Calculated properties

We ran PBEsol on In substituting for Zn (8-fold site) in V4Zn5 (I4/mmm) (10% In) and found that its unit-cell parameter a is 8.791 Å, its c lattice constant is 3.194 Å, its average distance from the dopant site to its 8 nearest neighbors is 2.726 Å and its ΔV_atom/V_atom is 3.088 %.

We ran PBEsol on Nb_W in tungstia (WO₃) (Cmcm) (dopant: Nb, 12.5%) and found that its unit-cell parameter a is 5.459 Å, its b-axis length is 5.468 Å, its c lattice constant is 7.549 Å, its average distance from the dopant site to its 6 nearest neighbors is 1.973 Å and its ΔV_atom/V_atom is 0.821 %.

We ran PBE on MgZn2O3 (P3m1) and found that its unit-cell parameter a is 3.292 Å and its c lattice constant is 15.71 Å.

When W₄SSe₇ (Pm) is calculated with r²SCAN+D3(BJ), the unit-cell parameter a is 5.680 Å, the b-axis length is 3.280 Å and the c lattice constant is 13.02 Å.